At the HSE06+D3(BJ) level, Hf₂TeSe₃ (space group #8) (remark: doubtful: it includes the strain energy of another functional's geometry) shows a HfSe₂–HfTe₂ mixing energy (P-3m1 endmembers as reference) of 10.06 meV per atom.